Computed values

1. O diffusion along the [11̄00] symmetric tilt boundary with a (112̄1) boundary plane in hcp Ru: DFT (PBEsol) (remark: the same calculation in r2SCAN missed its lab check) migration barrier of the interstitial O (along [1-100]) 0.95 eV, migration barrier of the interstitial O (along [11-2-6]) 0.95 eV
2. O diffusion along the coherent interface of Rh(111) with Ru(0001), 1:1 lattice match, 0° rotation, strains of -0.6% and -0.6% in Ru: RPBE (remark: the same calculation in r2SCAN missed its lab check; an idealized interface) migration barrier of the interstitial O (along [-101]) 1.34 eV, migration barrier of the interstitial O (along [1-21]) 1.34 eV
3. O diffusion along the Σ9 (114)[1-10] symmetric tilt grain boundary in bcc Mo: DFT (PBEsol) (remark: the same calculation in r2SCAN missed its lab check) migration barrier of the interstitial O (along [1-10]) 0.85 eV, migration barrier of the interstitial O (along [22-1]) 2.44 eV
4. oxygen diffusing through bulk rhodium: RPBE (remark: the same calculation in r2SCAN missed its lab check) migration barrier of the interstitial O 1.33 eV
5. O diffusion in bulk fcc Cu: RPBE (remark: the same calculation in r2SCAN missed its lab check) migration barrier of the interstitial O 0.47 eV